Computed values

According to r2SCAN meta-GGA, YPt5 (F-43m) has a net magnetic moment μ of 0.00 μB/atom.